Computed values

an extra He atom in amorphous Ta2N, in one cell, at the highest saddle of the easiest endless path, with nearby atoms Ta 1.91, Ta 1.95, N 2.13, Ta 2.21 Å away by DFT-r2SCAN (remark: a learned potential made the glass) => Bader charge of He -0.16 e, rough partial volume of He 5.7 Å³, largest displacement of a host atom (one of Ta) 0.49 Å